Calculations on a surface Ni atom (bonded to 6 Al and 4 Ni, and to Cl of the adsorbate; 0.1 Å below the adsorbate-free surface's top heavy atom) beside reacted SiH3Cl (split into SiH3 (on Ni) and Cl (on Al and Ni)) on bare NiAl(110) (coverage 1.08 per nm²) with r2SCAN on r2SCAN+rVV10 geometries (remark: other products may be lower) yield a Bader charge of Ni (ground state) of -1.34 e and a Bader charge of Ni (with the core hole, counting its charge) of -0.59 e.

Calculations on a surface Ni atom (bonded to 5 Si, and to 2 C of the adsorbate; 0.2 Å above the adsorbate-free surface's top heavy atom) beside reacted MgCp2 (split into C5H5Mg (on Ni) and C5H5 (on Ni and Si)) on pristine NiSi(010) in the Pnma setting with b as the smallest lattice parameter (at a coverage of 0.89/nm²) with r2SCAN on r2SCAN+rVV10 geometries (remark: the thin slab distorts; the surface is metastable, as it has a lower form; other products may be lower) yield a Bader charge of Ni (ground state) of -0.05 e and a Bader charge of Ni (with the core hole, counting its charge) of 0.23 e.